Calculated properties

reduced-density amorphous InGaZnO4 (ρ = 5.53 g cm⁻³), In atom (bonded to 5 O; to 6 O without the defect; 2.56 Å from the defect) at an O vacancy holding one H (charge +1; as H on metal; the missing O was bonded to 3 In and 1 Ga; nearest metals Ga at 1.9 Å, In at 2.5 Å, In at 2.5 Å, In at 2.6 Å and Ga at 3.3 Å); r2SCAN (remark: not checked against measurements; a learned potential made the glass; without the cell's charged background, about 0.2 eV higher per unit of positive charge; with the core hole its sign may differ); initial-state In 1s core-level binding energy shift relative to the In average in the defect-free film: 0.22 eV; initial-state indium 1s core-electron binding energy minus that of the same atom without the defect: 0.19 eV
amorphous InGaZnO_x (In/Ga/Zn molar ratio 4/2/3), In atom (with a share of the trapped electrons; neighbours O at 2.10, 2.18, 2.21 and 2.22 Å; nearest metal Ga at 2.91 Å; 4.66 Å from the defect) at interstitial H (charge -1; as a hydroxyl; nearest metals Ga at 2.4 Å, Zn at 2.5 Å, Ga at 2.8 Å, Ga at 2.9 Å and In at 3.0 Å); r2SCAN (remark: not checked against measurements; a learned potential made the glass; it may ionize in a larger cell; metals trap two of the electrons, and in HSE06 such forms are almost never as stable as charge +1; includes a lasting rearrangement of the glass; without the cell's charged background, about 0.2 eV higher per unit of positive charge; with the core hole its sign may differ); initial-state In 1s core-level binding energy shift relative to the In average in the defect-free film: -0.05 eV; initial-state indium 1s core-electron binding energy minus that of the same atom without the defect: 0.10 eV